LiSbSeS in Pm was studied in PW91 (remark: doubtful: the cell and its end members may not have kept one structure), where its energy of mixing from LiSbS2 and LiSbSe2 in the P21/m structure equals 9.397 meV/atom.